DFT-HSE06 run on Mg1 O4 Zn3 [Pm-3m] finished: HSE06 minimum same-k energy spacing from the lowest conduction band to the next near the conduction band minimum (up to 5 eV) = 3.30 eV
DFT-HSE06 run on O1 Zn1 finished: HSE06 minimum same-k energy spacing from the lowest conduction band to the next near the conduction band minimum (up to 5 eV) = 4.60 eV